DFT results

1. [Ru(OH)(H2O)5]+ (solvent: water), octahedral, spin multiplicity 1: ωB97M-V/SMD//B3LYP-D4 with no outer waters Ru–hydroxido Wiberg BO 0.46, minimum ruthenium–water Wiberg bond index 0.22, Ru–H₂O Wiberg bond order (highest value) 0.28
2. perovskite-structured SrTiO3, (001) film at +2% biaxial strain, space group Ima2, pseudocubic axes a ≤ b: PBEsol (remark: the same calculation in r2SCAN+rVV10 missed its lab check; the cell is polar, so this may be a frozen ferroelectric's response; r2SCAN+rVV10 missed a lab check of how strain shifts anatase's soft mode; omits the quantum motion that keeps real SrTiO3 non-polar) polar soft-mode frequency ωSM along a 54 cm^-1, frequency of the b-polarised soft phonon 54 cm^-1, wavenumber of the soft transverse optical phonon polarised along c 63 cm^-1, fraction of the a-axis ionic permittivity due to the soft mode 0.27, soft-mode fraction of the ionic dielectric tensor component ε_ion,bb 0.28, relative contribution of the soft mode to the lattice dielectric constant along c 0.16